Simulation summary

HfTaCu (P4/nmm) / revTPSS / density of states within about 0.2 eV of the Fermi level: 1.242 states/eV per atom
TaZr2CN2 (I4mm) / HSE06 / density of states within about 0.2 eV of the Fermi level: 0.243 states/eV per atom
Ta3W2 (R-3m, rhombohedral) / vdW-DF3-opt2 / density of states within about 0.2 eV of the Fermi level: 0.842 states/eV per atom
NbRuMo4 (Cmmm) / r2SCAN / density of states within about 0.2 eV of the Fermi level: 0.821 states/eV per atom / Drude plasma energy (mean over directions): 6.357 eV / resistivity times mean free path, ρλ (mean over directions): 7.162 10⁻¹⁶ Ω m²
MnNi7 (Fm-3m, cubic) / HSE06 / density of states within about 0.2 eV of the Fermi level: 0.359 states/eV per atom / spin polarisation near the Fermi level: -30.11 % / largest spin moment on one atom: 3.923 μB
La3SnO (Pm-3m, cubic), under biaxial strain of -0.8% in the (001) plane / LDA / density of states within about 0.2 eV of the Fermi level: 0.887 states/eV per atom / energy relative to the unstrained cell: 1.627 meV/atom / mean in-plane stress, positive in tension: -1.316 GPa
MnFeCoSn (Pmmm, orthorhombic), at the lattice parameters of MnCoRuSn / PBEsol / density of states within about 0.2 eV of the Fermi level: 1.268 states/eV per atom / mean Fermi velocity: 1.979 10⁵ m/s / spin polarisation near the Fermi level: -19.59 % / largest spin moment on one atom: 3.017 μB
SrYAl2 (Amm2, orthorhombic) / LDA / density of states within about 0.2 eV of the Fermi level: 0.632 states/eV per atom / mean Fermi velocity: 3.121 10⁵ m/s
Ta2WTi3 (Amm2, orthorhombic), at the lattice parameters of Ta2WMo3 / r2SCAN / density of states within about 0.2 eV of the Fermi level: 1.317 states/eV per atom / Drude plasma energy (mean over directions): 5.152 eV / resistivity times mean free path, ρλ (mean over directions): 7.296 10⁻¹⁶ Ω m²
MoRu2 (I4/mmm) / r2SCAN+SOC / density of states within about 0.2 eV of the Fermi level: 1.231 states/eV per atom / mean Fermi velocity: 4.356 10⁵ m/s
Zr2W (C2/m) / r2SCAN / density of states within about 0.2 eV of the Fermi level: 1.217 states/eV per atom
Ba3InO (Pm-3m, cubic) / rev-vdW-DF2 / density of states within about 0.2 eV of the Fermi level: 0.982 states/eV per atom
RuCuGaAl (F-43m, cubic) / optB88-vdW / density of states within about 0.2 eV of the Fermi level: 0.451 states/eV per atom / mean Fermi velocity: 6.355 10⁵ m/s
Y3PdAg2 (P4/mmm, tetragonal), at the lattice parameters of Y3PdZn2 / mBEEF / density of states within about 0.2 eV of the Fermi level: 0.669 states/eV per atom
Mn2FeSn (F-43m, cubic) / PBEsol (remark: doubtful) / density of states within about 0.2 eV of the Fermi level: 0.468 states/eV per atom / mean Fermi velocity: 1.609 10⁵ m/s / spin polarisation near the Fermi level: 85.99 % / shear modulus (Hill average): 82.90 GPa / Young's modulus (Hill average): 211.1 GPa / elastic constant C11: 213.2 GPa
TiAlSi (P-62m, hexagonal) / HSE06 / density of states within about 0.2 eV of the Fermi level: 0.615 states/eV per atom